the reaction ZnI2* → ZnI* + I* on Mo(110) / rev-vdW-DF2 (remark: this method missed its lab check; the barrier may be far too high, as the path may not begin at the reactant's lowest pose; the path may not begin at the reactant's pose; no saddle, as the path falls straight to the products) / apparent barrier along the proposed path, referenced to the gas-phase reactant -2.97 eV
surface reaction O3_ads → O2_ads + O_ads on single-crystal Ru(10-11) / optB88-vdW//rev-vdW-DF2 (remark: the same calculation in rev-vdW-DF2 missed its lab check; it probably has a faster way to split; no saddle, as the path falls straight to the products; a reactant or product has no intact minimum) / apparent barrier along the proposed path, referenced to the gas-phase reactant -4.33 eV